Ti2Hf3S4Se6, sheet; HISS; electron affinity 5.17 eV